Computed values

## CdZnTe2 (P3m1), (11-20) surface, 9.0 Å film
GGA-PBE results
surface energy: 0.16 J/m2

## Mg2CdO3 (C2/m), P substituting for O (next to 2 Cd and 4 Mg), 16.7% P
GGA-PBEsol results
calculated gap between filled and empty levels: 0.000 eV

## MgAg2SnS4 (#82), gallium-for-tin substitution, 1 in 4
GGA-PBEsol results
remark: doubtful: the moment doesn't fit the electron count, so bands are partly filled on this k-mesh
net spin moment of the cell: 0.574 μB
largest spin moment on one atom: 0.039 μB

## B1 ZnO(001) surface, 14.9 Å film
vdW-DF-cx results
ionization energy: 4.89 eV
experiment: ZnO (P63mc): ionisation energy 7.82 eV (photothreshold)

## wurtzite SiGe (P63mc)
HSE06@PBE results
calculated smallest direct gap: 1.038 eV

## delta′-Ti2N (#141), neutral titanium self-interstitial, 30-atom cell, N-rich
GGA-PBEsol results
formation energy: 6.19 eV

## W3Mo2 (C2/m), (110) surface, 8.4 Å film
PBE+rVV10L results
remark: doubtful: it includes the strain energy of another functional's geometry
surface energy: 3.67 J/m2

## MnP-type NiGe(010) surface, 5.2 Å film
PBE+rVV10L results
remark: doubtful: it includes the strain energy of another functional's geometry
surface energy: 1.65 J/m2